Calculated properties

## MoGeO2 (R-3m, rhombohedral)
r2SCAN+rVV10 results
ΔHf: -1.34 eV atom⁻¹

## Sb6Se6TeS2 (Cm, monoclinic)
rev-vdW-DF2 results
ΔHf: -0.27 eV atom⁻¹

## MgCd3Ga5 (Fmm2)
SevenNet-l3i5 (machine-learned potential) results
remark: doubtful: it relaxed to a cell whose proportions differ from the given one's by over 8%
ΔHf: 0.01 eV atom⁻¹

## NiPtLi12 (P2/m, monoclinic)
DFT-PBEsol results
ΔHf: -0.06 eV atom⁻¹

## RbHgTlCl6 (P312, trigonal)
DFT-r2SCAN results
remark: doubtful: it includes the strain energy of another functional's geometry
ΔHf: -1.14 eV atom⁻¹

## Ag2CdP2S6 (C2/c)
DFT (LDA) results
remark: doubtful: it includes the strain energy of another functional's geometry
ΔHf: -0.35 eV atom⁻¹

## Bi3Sb5O4S8 (Imm2, orthorhombic)
r2SCAN+D4 results
remark: doubtful: it includes the strain energy of another functional's geometry
ΔHf: -0.75 eV atom⁻¹

## ordered Sr0.5Ca0.5CuP (P-3m1, trigonal)
DFT-HSE06 results
remark: doubtful: it includes the strain energy of another functional's geometry
ΔHf: -0.95 eV atom⁻¹